Simulation summary

P-4m2 InAlP2 doped with 1.4×10^21 cm^-3 S on P sites (6.25% substitution), neutral dopants arranged periodically in an ordered alloy, fixed undoped r2SCAN cell, without spin-orbit interaction / TASK on r²SCAN geometries (remark: not checked against measurements) / conduction valley energy at k = 0.21·Z (from Γ) relative to the CBM in the undoped host: 0.108 eV / doped-minus-undoped energy of the conduction valley at 0.21 of the way from Γ to Z relative to the conduction band edge: -0.016 eV / E_R − E_c in the undoped host: 0.102 eV / Δ energy of the R conduction valley above the CBM, doped vs. undoped: -0.060 eV
InAlP2 (P-4m2) containing 1.4×10²¹ Ge atoms/cm³ in place of 12.5% of the Al atoms, neutral dopants arranged periodically in an ordered alloy, fixed undoped r2SCAN cell, without spin-orbit interaction / LAK on r²SCAN geometries (remark: not checked against measurements) / conduction valley energy at k = 0.21·Z (from Γ) relative to the CBM in the undoped host: 0.137 eV / doped-minus-undoped energy of the conduction valley at 0.21 of the way from Γ to Z relative to the conduction band edge: -0.079 eV / E_R − E_c in the undoped host: 0.324 eV / Δ energy of the R conduction valley above the CBM, doped vs. undoped: 0.018 eV